Simulation summary

Task: estimate the DFT-PBE result for a neutral C monovacancy (V(C)) in Ta3CN2 in P-6m2 (24-atom cell).
Answer: mean outward shift of the defect site's first shell of neighbours 0.032 Å and largest shift of a host atom 0.033 Å

Task: estimate the EAM (force field) result for the CoCu (11-20) surface in R-3m (6.1 Å film).
Answer: surface energy 1.99 J/m2

Q: What does DFT-PBE give for Al5PAs4 in R3m?
A: The transverse speed of sound in a polycrystal is 3.500 km/s and the elastic Debye temperature is 407.0 K.

Task: estimate the DFT-PBEsol result for a (010)-oriented film of Fe2Co (about 8 Å thick ({110} on the underlying cubic axes), with Mn for the outermost Fe).
Answer: calculated band gap 0.00 eV